Simulation summary

DFT-PBE gives a neutral aluminum-on-gallium antisite (Al_Ga) in GaAl5 (C2/m) (36-atom cell) a density of states within about 0.4 eV of the Fermi level of 0.401 states/eV per atom. PBEsol+D3 gives ordered K2Se0.5S0.5 (P4/mmm) a calculated band gap of 2.09 eV. rev-vdW-DF2 gives a freestanding sheet of MoSSe (P-3m1) (2 layers) a calculated smallest direct gap of 1.621 eV. DFT-PBE gives Sc substituting for Ti in Hf2TiSe6 (P-3m1) (1 in 4) a density of states within about 0.4 eV of the Fermi level of 0.147 states/eV per atom. r2SCAN+rVV10 gives the (100) surface of LaCu2Si2 (I4/mmm) (4.1 Å film) (remark: doubtful: it includes the strain energy of another functional's geometry) a surface energy of 1.67 J/m². DFT (LDA) gives a (101)-oriented CoNiSi4 surface (P4/mmm) (12.3 Å film) a work function of 5.03 eV. DFT-PBEsol gives a neutral phosphorus vacancy (V_P) (site 4 of 5) in ordered In0.4Ga0.4Al0.2P (Cm) (30-atom cell) a mean outward shift of the defect site's first shell of neighbours of -0.309 Å and a largest shift of a host atom of 0.512 Å. PBE+D3 predicts that a freestanding sheet of ordered Sb2Se1.5Te1.5 (Pm) (1 layer) (remark: doubtful) has an electron affinity of 4.65 eV.